Simulation summary

r²SCAN+U run on tetragonal BaWO4(114) slab finished: surface energy γ = 0.56 J m-2